With GGA-PBE, we obtain for the (111) surface of L12 Fe3Pd (space group Pm-3m) (4.3 Å film) (remark: doubtful) an average nearest-neighbor distance of 2.567 Å, an extent of the slab's atomic coordinates along the surface normal of 2.228 Å and a shortest interatomic contact of 2.542 Å. Calculations on a sheet of Ta3NbC2S4 with r²SCAN yield an average nearest-neighbor distance of 2.331 Å, a geometric thickness (center to center of the outermost atoms) of 5.583 Å, a cell length a of 3.287 Å, a unit-cell parameter b of 5.698 Å, a Nb–neighbour distance averaged over the 6 closest atoms of 2.374 Å and a Ta–neighbour distance averaged over the 6 closest atoms of 2.358 Å. With GGA-PBE, we obtain for the (001) surface of W2MoSi6 (space group Immm) (19.4 Å film) an average nearest-neighbor distance of 2.591 Å, an extent of the slab's atomic coordinates along the surface normal of 17.66 Å and a shortest interatomic contact of 2.529 Å. With GGA-PBEsol, we obtain for the (101) surface of Fe2B (space group I4/mcm) (8.0 Å film) an average nearest-neighbor distance of 2.062 Å, an extent of the slab's atomic coordinates along the surface normal of 6.782 Å and a shortest interatomic contact of 1.989 Å.